Computed values

* gaseous CH2FCH2⁺, singlet, rearranged, cation of: 2-fluoroethyl radical: ωB97X-D3(BJ) Hirshfeld charge on the F atom 0.12 e
* low-density amorphous InGaZnO4 (5.24 g/cm³), O atom (bonded to 2 In and 1 Ga at 1.83 to 2.15 Å), defect-free, quenched sample 1: DFT-r2SCAN (remark: such values missed their lab check; a learned potential made the glass) quadrupole coupling C_Q of ¹⁷O 5.05 MHz, field-gradient asymmetry η 0.29
* O vacancy with added NH near the a-Al2O3/a-InGaZnO4 interface, 5.1 Å into the amorphous Al2O3 from interface 1: DFT-r2SCAN (remark: one site in one model; one charge is only metastable; the glass itself may hold the carrier; the passivant doesn't stay bonded at the defect; the same calculation in HSE06 missed its lab check) transition level above valence band of amorphous InGaZnO4 (+1/0) -0.32 eV
* polar orthorhombic (Pca21) ZrO2 with N on 3.12% of the anion sites and F on 3.12% of the anion sites, stress-free, Zr32O60N2F2 cell, single domain, axis 1 the long one and 3 along the polarization as counted from fluorite: DFT (LDA) (remark: not checked against measurements) piezoelectric constant e33 -1.45 C/m², piezoelectric constant e31 -1.09 C/m², piezoelectric constant e32 -1.55 C/m², piezoelectric constant e15 -0.18 C/m², piezoelectric constant e24 0.70 C/m²
* tetragonal LaAuAl3 (I4mm), r2SCAN structure: DFT-HSE06 ballistic conductance per area (across the (001) plane) 0.309 ×10¹⁵ S/m², ballistic conductance per area (across the (100) plane) 0.344 ×10¹⁵ S/m², ballistic conductance per area (across the (110) plane) 0.319 ×10¹⁵ S/m², ballistic conductance per area (across the (101) plane) 0.346 ×10¹⁵ S/m², ballistic conductance per area (across the (111) plane) 0.324 ×10¹⁵ S/m²
* cleavage of the Si–Si bond in the Si cluster model Si(SiH3)2(OH)-SiH3 by HF in water, 1 further explicit water, etchant at 1 mol/L, associative path: PBE0-D3(BJ)/SMD//B3LYP-D4 (remark: this method missed its lab check; no saddle was found, so a constrained structure stands in for it) Gibbs energy of the second transition state relative to the separated reactants (Si-Si breaks and H transfer, 25 °C) 148.9 kJ/mol
* gas-phase dissociative ionization e⁻ + Mo(EtCp) → Mo⁺ + EtCp + 2 e⁻: B2GP-PLYP-D3(BJ)//ωB97X-D3(BJ) (remark: not checked against measurements) thermochemical threshold energy at 0 K 9.38 eV
* aqueous Zr(OH)3-OZr(OH)3 + H2O2 reaction (Zr–O cleaved, etchant O–O bond preserved, ZrO2 cluster model), 3 further explicit waters, etchant at 1 mol/L, a path on which the metal first binds the new group: ωB97M-V/C-PCM//B3LYP-D4 (remark: this method missed its lab check; the metal has fewer neighbors than in many solids, so may react far more easily than its film; the metal may hold too few waters; ωB97M-V's barriers on metals are below measured ones; forms with a further bridge, which can be much lower, were left out) Gibbs energy barrier at 25 °C (largest rise from the reactants or any minimum reached first) 78.1 kJ/mol, log10 of the Eyring rate per bond in s⁻¹ (25 °C, 1 mol/L of etchant) -0.9
* HfO2 (Pca21), interstitial P, with the pure elements as reservoirs: rev-vdW-DF2 with HSE06 band edges (remark: a lower state may be missing; not checked against measurements) formation energy with Fermi level in mid gap 5.24 eV, most stable charge with Fermi level in mid gap 3 e
* B(CF3)3 → B(CF3)2 + CF3 (gas phase): ωB97M-V//ωB97X-D3(BJ) (remark: not checked against measurements) bond dissociation energy at 0 K 4.44 eV
* H2 adsorbed on C49 TiSi2(021) with Si termination (a < c < b setting): optB88-vdW//rev-vdW-DF2 (remark: the same calculation in rev-vdW-DF2 missed its lab check on binding energies) harmonic free energy of adsorption at 10 Pa (200 °C) 0.58 eV, harmonic free energy of adsorption at 10 Pa (300 °C) 0.71 eV, harmonic free energy of adsorption at 10 Pa (400 °C) 0.83 eV
* aqueous cleavage of the In-N bond of [In(OH)3-NH2]⁻ (a cluster model of InN in an alkali) by H2O2 (keeping its O-O bond), 3 further explicit waters, etchant at 1 mol/L, a path on which the metal first binds the new group: r2SCAN-D4/SMD//B3LYP-D4 (remark: this method missed its lab check; the change with temperature is unreliable; the metal has fewer neighbors than in many solids, so may react far more easily than its film; the metal may hold too few waters; ωB97M-V's barriers on metals are below measured ones) log10 of the Eyring rate per bond in s⁻¹ (80 °C, 1 mol/L of etchant) 7.5
* Σ5 (430)/(100)[001] asymmetric tilt grain boundary in fcc Rh: r2SCAN + Landauer transport (remark: this method missed its lab check; may not be converged) specific resistance 0.495 fΩ m², mean electron reflection probability (incident from the (430) grain) 53.4 %, mean electron reflection probability (incident from the (100) grain) 54.3 %, Landauer conductance per area 1.088 ×10¹⁵ S/m²
* H elimination from adsorbed cyclo[CCHCHCHCH] to adsorbed cyclo[CCCHCHCH] plus adsorbed H on the Al-terminated RuAl(100) surface: harmonic transition-state theory on RPBE//rev-vdW-DF2 log10 of the forward rate constant in s⁻¹ (200 °C) -5.8, log10 of the forward rate constant in s⁻¹ (300 °C) -2.6, log10 of the forward rate constant in s⁻¹ (400 °C) -0.3, log10 of the backward rate constant in s⁻¹ (300 °C, per site at unit coverages) -2.2
* amorphous In-Ga-Zn oxide (In:Ga:Zn = 2:1:1), Zn atom (neighbours O at 1.89, 1.91 and 2.06 Å; H at 1.66 Å; nearest metal In at 2.88 Å; 1.66 Å from the defect) at an O vacancy holding one H (charge -1; as H on metal; the missing O was bonded to 3 In and 1 Zn; nearest metals Ga at 1.6 Å, In at 1.7 Å, In at 2.4 Å, Zn at 3.0 Å and In at 3.6 Å): LAK on r2SCAN geometries (remark: such values missed their lab check; a learned potential made the glass; metals trap two of the electrons, and in HSE06 such forms are almost never as stable as charge +1) quadrupole coupling C_Q of ⁶⁷Zn -24.7 MHz, field-gradient asymmetry η 0.73
* Si-O bond breaking by H3PO4 in the water-solvated Si(CH3)(OH)2-OSiH3 cluster model of a low-permittivity organosilicate, 3 further explicit waters, etchant at 1 mol/L, associative path: PBE0-D3(BJ)/SMD//B3LYP-D4 (remark: this method missed its lab check; the change with temperature is unreliable) log10 of the Eyring rate per bond in s⁻¹ (80 °C, 1 mol/L of etchant) -1.0, log10 of the Eyring rate per bond in s⁻¹ (160 °C, 1 mol/L of etchant) -0.4
* atomic Cl adsorbed on Ir(111): RPBE//rev-vdW-DF2 (remark: the same calculation in rev-vdW-DF2 missed its lab check on binding energies) harmonic free energy of adsorption at 10 Pa (200 °C) -1.56 eV, harmonic free energy of adsorption at 10 Pa (300 °C) -1.35 eV, harmonic free energy of adsorption at 10 Pa (400 °C) -1.15 eV
* methylated amorphous SiO2 (a model of SiOCH), with 2.8 Si-CH3 and 1.4 OH per nm², (1-ethyl-1,4-cyclohexadiene)(ethylbenzene)ruthenium adsorbed, 1.45 nm² cell: ωB97M-V//r2SCAN+rVV10 (remark: not checked against measurements; one patch of a glass that a learned potential made; the slab may have a lower form) molecular adsorption energy (negative if bound) -1.03 eV
* NH2/NH-terminated β-Si3N4(0001) (6.0 NH2 nm⁻², 6.0 NH nm⁻²), band of the symmetric N-H stretch of hydrogen-bonded NH2 bonded to Si (one mode per cell) at the reacting site before the step N-MoF5* + NH3 → N-MoF4(NH2)* + HF (earlier: MoF6 binds at N-H and loses F as HF; one surface proton had also moved), 1.5 nm² cell: DFT-PBEsol (remark: not checked against measurements) infrared intensity (per cell, field normal to the surface) 0.3 km/mol
* Cl dopant at the O site of amorphous In-Ga-O with cation ratio In:Ga = 1:5, at an O site originally bonded to Ga at 1.89 Å, Ga at 1.93 Å, Ga at 2.06 Å, Ga at 2.28 Å: DFT-r2SCAN (remark: a learned potential made the glass; not checked against measurements; one site in one model; in a larger cell the conduction band may take its electrons; includes a lasting rearrangement of the glass; a lower form of another sort isn't counted) transition level below conduction band (+1/-1) -0.82 eV
* reaction (CF3)2CHOH(g) + e⁻ → CF3CH(CF2)OH⁻(g) + F(g), parent molecule: hexafluoroisopropanol: ωB97M-V//ωB97X-D3(BJ) (remark: not checked against measurements) thermochemical threshold energy at 0 K 3.62 eV
* normal Si-Si bond near the interface between Si(001) and Si4O5N2, 1.0 Å into the Si from interface 1, total charge 0, reaction: Si-Si + NH3 → Si-NH2 + H-Si: RPBE (remark: one path at one site in one model; not checked against measurements) forward barrier 2.39 eV, reverse barrier 1.48 eV, reaction energy (final less initial state) 0.91 eV
* monoclinic ZrO2 (P21/c), interstitial H next to interstitial O, charge 0, spin 1/2, about C1 symmetry, nucleus: Zr with 8 O at 2.10 to 2.40 Å, 2.21 Å from the atom with the most spin: PBEsol on HSE06 geometries (remark: this charge is never the stable one; the isotropic part is numerically unsure by about 3 MHz; the isotropic part lacks core polarization) isotropic ⁹¹Zr hyperfine coupling a 7.95 MHz
* a-In–Ga–Zn–O with cation ratio In:Ga:Zn = 1:4:1, Ga atom (neighbours O at 1.86, 1.95, 2.00, 2.05, 2.08 and 2.10 Å; nearest metal Zn at 2.82 Å; 4.76 Å from the defect) at an O vacancy (charge +1; the missing O was bonded to 1 In and 2 Ga; nearest metals Ga at 1.8 Å, Ga at 2.0 Å, In at 3.1 Å, Ga at 3.2 Å and Zn at 3.3 Å): HSE06 on r2SCAN geometries (remark: a learned potential made the glass; this form is never the stable one in HSE06) net s spin on the atom (in its PAW sphere) 0.004 electrons, net p spin on the atom (in its PAW sphere) 0.003 electrons, net d spin on the atom (in its PAW sphere) 0.001 electrons
* CHCCHCHC adsorbed on W(110): rev-vdW-DF2 shortest bond from adsorbate C to surface W 2.03 Å, longest C-C bond length within the adsorbate 1.44 Å, longest C-H bond length within the adsorbate 1.10 Å
* H_i in a-In-Ga-Zn-O (In:Ga:Zn = 2:2:1), 168-atom sample no. 5: DD-PBE0 (remark: a learned potential made the glass; the activation energy is too high, to judge by measurements) long-range migration barrier from the deepest site (charge +1) 1.45 eV
* 4H-SiC (P63mc) with Sn on 1.56% of the Si sites (7.6×10²⁰ cm⁻³), periodic array of neutral dopants, site beside 4 C (hexagonal), at the undoped r2SCAN lattice, site symmetry 3m, no spin-orbit coupling: DFT-r2SCAN (remark: not checked against measurements; another form is close in energy, and other methods may prefer it) dopant scattering potential for electrons (rms matrix element times cell volume, between states 1.18 Å⁻¹ apart and 0.00 eV from the band edge) 10 eV Å³
* a-Al2O3 sandwiched between two TaN(001) electrodes, interface 2: LAK (remark: one small model of the interface; the same calculation in HSE06 failed its lab check) electron barrier from the Fermi level to the oxide's CBM 0.61 eV
* polar dissociation of an isolated IrF(CO)3 molecule to Ir(CO)3⁺ and F⁻ by electron impact: ωB97M-V//ωB97X-D3(BJ) (remark: not checked against measurements) thermochemical threshold energy at 0 K 8.92 eV
* one Na atom on unsupported monolayer h-BN with one missing B atom: HSE06+rVV10 on r2SCAN+rVV10 geometries (remark: not checked against measurements; leaving the opening costs more) barrier to pass through the sheet from where it lands 3.31 eV
* Ga2O3 (amorphous), Ga atom (bonded to 4 O at 1.80 to 1.90 Å), defect-free, quenched sample 1: LAK on r2SCAN geometries (remark: such values missed their lab check; a learned potential made the glass; the sign means little, as η is near 1) quadrupole coupling C_Q of ⁷¹Ga 20.5 MHz
* Nb dopant on the Hf site at the 180° (010) domain wall in orthorhombic Pca2_1 HfO2, with the tetragonal pattern reversed and the polar layers in register, which is locally Pbca, charge +1, defect at (0, 0, 0) of the non-polar parent's cell, one defect per 53 Å² of wall: r2SCAN+rVV10 (remark: not checked against measurements; uncorrected for its images' field, which can attract the wall) binding energy to the wall (positive if they attract) -0.004 eV, size of its energy difference between the two domains 0.000 eV